DFT results

Crystal & Symmetry & System & Functional & Remark & Result \\
\hline
one W adatom on surface-alloyed Ru(0001) (top-layer atomic ratio W:Ru = 1:3) & - & - & r²SCAN+rVV10 & not checked against measurements; the added element's arrangement is assumed & Ea for hopping along the fast-diffusion direction 1.084 eV \\
the gas-phase protolysis AlCl3 + CH3SH → Al(CH3S)Cl2 + HCl & - & - & collision-limit rate theory on PBE0-D3(BJ)//ωB97X-D3(BJ) & the same calculation in ωB97M-V missed its lab check on rates; no saddle was found, and the real rate may be far lower & upper limit to log₁₀ k at 100 °C (high-pressure limit, k in cm³ molecule⁻¹ s⁻¹) -15.6; upper limit to log₁₀ k at 200 °C (high-pressure limit, k in cm³ molecule⁻¹ s⁻¹) -14.4; upper limit to log₁₀ k at 300 °C (high-pressure limit, k in cm³ molecule⁻¹ s⁻¹) -13.6; upper limit to log₁₀ k at 400 °C (high-pressure limit, k in cm³ molecule⁻¹ s⁻¹) -13.0 \\
amorphous In-Ga-Zn oxide (In:Ga:Zn = 4:1:1) & - & In atom (bonded to 6 O; 2.76 Å from the defect) at interstitial H (charge +1; as a hydroxyl; nearest metals In at 2.5 Å, In at 2.5 Å, In at 2.8 Å, In at 3.0 Å and In at 3.3 Å) & HSE06 on r²SCAN geometries & such values missed their lab check, which had only other elements; a learned potential made the glass & indium-115 quadrupolar coupling C_Q 201 MHz \\
amorphous gallium zinc oxide with an atomic Ga:Zn ratio of 1:1 & - & Zn atom (with a share of the trapped electrons; neighbours O at 1.95, 1.98 and 2.08 Å; nearest metal Ga at 2.37 Å; 4.7 Å from the defect) at an O vacancy holding one H (charge -1; as H on metal; the missing O was bonded to 1 Ga and 2 Zn; nearest metals Zn at 1.5 Å, Zn at 2.1 Å, Ga at 2.7 Å, Ga at 2.9 Å and Ga at 3.4 Å) & r²SCAN & not checked against measurements; a learned potential made the glass; metals trap two of the electrons; without the cell's charged background, about 0.2 eV higher per unit of positive charge; with the core hole its sign may differ & initial-state ΔBE(Zn 1s) vs. the Zn mean in the defect-free film 0.04 eV; initial-state Zn 1s core-level binding energy shift relative to the same atom in the defect-free structure -0.20 eV \\
fluorinated monoclinic HfO₂(1̄11) with a surface F density of 18.3 × 10¹⁴ cm⁻² & - & O atom (bonded to C) of intact adsorbed CoCp(CO)2, surface concentration Γ = 0.76 nm⁻² & HSE06 ΔSCF on r²SCAN+rVV10 geometries & its lab check passed, but had no case like this; the surface is metastable, as it has a lower form; a bond of the surface opens & BE(O 1s) relative to E_vac of the surface prior to adsorption (single-line experimental calibration) 539.49 eV; oxygen 1s core-electron binding energy shift (ΔCEBE) from the same level in the substrate 1.54 eV \\
amorphous In-Ga-Zn-O (In:Ga:Zn = 5:1:6) & - & Zn atom (bonded to 4 O; to 5 O without the defect; 2.93 Å from the defect) at interstitial H (charge -1; as a hydroxyl; nearest metals Zn at 2.3 Å, Zn at 2.4 Å, Zn at 2.5 Å, In at 2.9 Å and Zn at 2.9 Å) & r²SCAN & not checked against measurements; a learned potential made the glass; it may ionize in a larger cell; metals trap two of the electrons, and in HSE06 such forms are almost never as stable as charge +1; includes a lasting rearrangement of the glass; without the cell's charged background, about 0.2 eV higher per unit of positive charge; with the core hole its sign may differ & initial-state ΔBE(Zn 1s) vs. the Zn mean in the defect-free film 0.34 eV; initial-state Zn 1s core-level binding energy shift relative to the same atom in the defect-free structure 0.27 eV \\
tetragonal Al₃Ru₂ & I4/mmm & Si_Ru defect, chemical-potential range limited by precipitation of the pure elements or by vacancies forming spontaneously, without other compounds as competing phases & PBEsol on r²SCAN geometries & not checked against measurements; may not be converged with the cell's size & Si impurity formation energy in the Ru-rich limit, referenced to bulk Si 1.80 eV; Si impurity formation energy in the Al-rich limit, referenced to bulk Si 0.12 eV \\
cubic gold & Fm3̄m & interstitial boron diffusion & r²SCAN+rVV10 + harmonic transition-state theory on rescaled r²SCAN geometries and vibrations & the same calculation in r2SCAN missed its lab check on diffusivities & log10 diffusivity (m²/s, T = 100 °C) -15.0; log10 diffusivity (m²/s, T = 400 °C) -11.0; log10 diffusivity (m²/s, T = 800 °C) -9.2; apparent activation energy of the diffusion coefficient at 400 °C 0.65 eV; log10 D0 (D0 in m²/s, T = 400 °C) -6.1 \\
adsorbed MoCl₅ on bare Al(111) & - & molecularly adsorbed at 0.91 per nm² & r²SCAN+rVV10 & this method missed its lab check & adsorbate binding energy Eb (more negative = stronger binding) -3.80 eV \\
Si₀.₅Ge₀.₅(100)-2×1 capped with one F per dimer atom & - & etch step F2(g) → F (on a further Ge) + F (on a further Si), with the surface's Ge-Si parted (the first reaction of F2 near the Si-Ge back bond of (*Ge)SiF3; once the site has reacted with 2 F2), near the site: one Ge atom starts bonded to Si at 2.36, Ge at 2.43, Ge at 2.44, Ge at 2.45 Å, 1.22 nm² cell & rev-vdW-DF2//r²SCAN+rVV10 & not checked against measurements; one random arrangement of the alloy & reactant adsorption energy before reaction (negative means binding) -0.09 eV; reaction energy from the separated reactants to the product -7.17 eV \\
reaction NH* → H* + N* on Al/Ni-terminated NiAl(110) precovered with 7.5 Al(CH3) per nm² & - & slab cell with a surface area of 0.94 nm² & harmonic transition-state theory on RPBE//rev-vdW-DF2 & the barrier may be too high, as the path starts above the reactants' lowest state; the surface itself rearranges; the layer rearranges into a higher form than its reference, and a lower one may exist & log10 of the reverse rate constant in s⁻¹ at 300 °C, per site at unit coverages -3.9 \\
amorphous Ga₂O₃ & - & Ga atom (bonded to 4 O; 3.58 Å from the defect) at an O vacancy (charge +2; the missing O was bonded to 2 Ga; nearest metals Ga at 2.5 Å, Ga at 2.9 Å, Ga at 3.2 Å, Ga at 3.4 Å and Ga at 3.6 Å) & HSE06 on r²SCAN geometries & such values missed their lab check; a learned potential made the glass; includes a lasting rearrangement of the glass & ⁷¹Ga C_Q -17.6 MHz \\